With hybrid DFT (HSE06), we obtain for the Ba₂BiNbO₆(010) surface (C2/m) (12.0 Å thin film) a mean nearest-neighbor separation of 2.102 Å, an extent of the slab's atomic coordinates along the surface normal of 11.43 Å and a minimum atomic pair distance r_min of 1.811 Å.

With hybrid DFT (HSE06), we obtain for HfTaN (P4/nmm) a calculated E_gap of 0.0 eV.

Calculations on the Zr₂MoB₆(101̄0) surface (P6/mmm) (18.6 Å thin film) with SG4 yield a WF of 4.0 eV.

With DFT (PBEsol), we obtain for UCd₂O₅ (C2/c) a calculated maximum gap around the Fermi energy of 1.980 eV and a calculated energy separation between the highest filled and lowest empty states of 1.980 eV.

With r²SCAN+rVV10, we obtain for Ni replacing Fe (Ni_Fe) in MnFe₂Co₉ (P4/mmm) (25% Ni substitution) a DOS within ~0.4 eV of EF of 0.715 states/eV per atom, a near-EF spin polarization of -62.76 %, a net spin magnetization integrated over the cell of 49.01 Bohr magnetons and a largest atomic spin magnetic moment of 3.617 Bohr magnetons.

Calculations on the ZrCoPt₂(100) surface (I4/mmm) (3.9 Å thin film) with AM05 (remark: doubtful: it includes the strain energy of another functional's geometry) yield a surface formation energy of 2.6 J m-2.

Calculations on Zr4Co3NiBi4 (P-43m) with DFT (r2SCAN) yield an E_f of -0.4 eV per atom.

Calculations on Nb₃CrC₄ (Pm3̄m) with DFT (r2SCAN) yield a magnetization M of 0.3 μB/atom.

Calculations on the NbMo₃(110) surface (Fm3̄m) (11.2 Å thin film) with r²SCAN+D3(BJ)-ATM yield a surface formation energy of 3.2 J m-2.

Calculations on GaAl₃P₂As₂ (R3m) with PBE0 yield a calculated maximum gap around the Fermi energy of 2.774 eV and a calculated energy separation between the highest filled and lowest empty states of 2.774 eV.

Calculations on a sheet of Zr2TaSe6 (R-3) (1 layer) with HSE06+D3(BJ) yield a WF of 5.0 eV.

Calculations on H replacing O (H_O) (site 2 of 4) in CuSeO₄ (P1̄) (substituted fraction x = 1/24) with DFT (r2SCAN) yield a net spin magnetization integrated over the cell of 5 Bohr magnetons and a largest atomic spin magnetic moment of 0.704 Bohr magnetons.